First-principles data

Calculations on H trapped at a vacancy of V in V2N (P-31m) (H next to 5 V and 2 N) with r²SCAN yield a shortest H-V distance of 1.93 Å, a shortest H-N distance of 2.30 Å, a distance of H from the nearest ideal V site (an occupied one) of 1.93 Å and a distance of H from the nearest vacated V site of 2.0 Å.